DFT results

The sulfur self-interstitial (S$_{i}$) in LaInS$_3$ [Pnma, orthorhombic] (in the growth that favours it most) was studied in r2SCAN with HSE06 band edges, where its defect formation energy at the valence band maximum (q = +2) equals 0.78 eV, its defect formation energy at the valence band maximum (q = +1) equals 1.55 eV, its defect formation energy at the valence band maximum (q = 0) equals 1.94 eV and its defect formation energy at the valence band maximum (q = -2) equals 6.29 eV. Within r2SCAN with HSE06 band edges, a niobium dopant on a molybdenum site (Nb$_{Mo}$) in ZnMo$_2$O$_7$ [P2$_1$, monoclinic] (site 2a at 0.39 0.62 0.34) (remark: further charges may be stable) is found to have a free-to-bound emission linewidth at 300 K (electron capture in charge state 0) of 0.72 eV. Within r2SCAN, a neutral Ge vacancy in Ag2In2GeS6 [Cc] (Ge-rich) is found to have a change in net magnetisation of 0.0 μ_B. An antimony-on-gallium antisite (Sb$_{Ga}$) in Mg$_2$GaSbN$_4$ [Pmn2$_1$, orthorhombic] (in equilibrium with the phases into which the crystal would decompose) was studied in r2SCAN with HSE06 band edges, where its defect formation energy at the valence band maximum (q = +2) equals -2.07 eV. Within r2SCAN, the (10$\bar{1}$1) surface of Ba$_4$IrO$_6$ [R$\bar{3}$c, rhombohedral] (O termination above 2 Ba, from the bulk band edges) is found to have an ionization potential of 1.82 eV. Within HSE06, the lanthanum-scandium pair (La$_{Zr}$–Sc$_{Hf}$) in ordered Hf$_{0.5}$Zr$_{0.5}$O$_2$ [Pc, monoclinic] (an ordered alloy) is found to have a M$_{tot}$ (q = 0) of 0 μ_B and a M$_{tot}$ (q = -2) of 0 μ_B. Within r2SCAN, the (11$\bar{2}$0) surface of Nb$_9$PdAs$_7$ [P$\bar{6}$, hexagonal] (As (out of 3 As) termination above 2 Nb and Nb$_2$As$_3$) is found to have a work function φ of 4.09 eV. A nitrogen dopant on a carbon site (N$_{C}$) in alpha-Mg$_2$C$_3$ (site 4g at 0.21 0.88 0) was studied in DD-RSH-CAM (remark: further charges may be stable), where its trap level E$_t$ − E$_v$ (1+/1-) equals 2.42 eV and its trap depth E$_c$ − E$_t$ (1+/1-) equals 0.55 eV.